zinc-blende GaAs (space group F-43m), S on As's site next to a vacancy of Ga, charge -1, spin 1/2, about Cs symmetry, nucleus: As with 4 Ga at 2.45 to 2.47 Å, 4.17 Å from the atom with the most spin, mean of 2 alike by r2SCAN on HSE06 geometries (remark: the isotropic part lacks core polarization; in a test radical the isotropic part was over 25% off the all-electron value) => isotropic ⁷⁵As hyperfine coupling a 9.91 MHz, axial ⁷⁵As hyperfine coupling b (A∥ = a + 2b) 9.01 MHz